ordered ZrCuGe0.5Si0.5P in P-4m2, W substituting for Zr, 1 out of 8; HSE06; electronic density of states near the Fermi level (within about 0.4 eV): 0.217 states/eV per atom
ordered In0.25Al0.75P0.75Sb0.25 in R3m, (11-20) face, 4.1-Å-thick slab; r2SCAN; ionization energy: 5.84 eV
MnCaSrSe3 in Cmcm, Fe substituting for Mn, 1 out of 6; HSE06 (remark: not the ground state); calculated widest band gap in the vicinity of the Fermi level: 2.277 eV; calculated energy gap between occupied and unoccupied states: 2.277 eV; total magnetization of the cell: 29 Bohr magnetons; highest spin moment of any atom: 4.411 Bohr magnetons
diamond cubic Sn, Mo on a lattice site, 1 out of 32; HSE06; total magnetization of the cell: 2.002 Bohr magnetons; highest spin moment of any atom: 2.126 Bohr magnetons
RuV2Ta in F-43m; PBEsol; elastic constant C44: 73.82 GPa; Poisson's ratio νH in the Hill approximation: 0.330; longitudinal wave speed cL in a polycrystal: 5.694 km s⁻¹; polycrystalline transverse sound velocity: 2.869 km s⁻¹; θD^el: 396.2 K
RuIr6Ga in P4/mmm, Hg substituting for Ga, 1 in 4; SCAN+rVV10 (remark: doubtful: it includes the strain energy of another functional's geometry); ΔE_sub: 2.97 eV
Hg2MgS3 in Cmc2_1; PBEsol; polycrystalline transverse sound velocity: 1.648 km s⁻¹; θD^el: 191.0 K
AlIn5P4As2 in Pm, Te substituting for P (site 3 of 4), 1 out of 16; PBEsol (remark: doubtful); ΔE_sub: 0.59 eV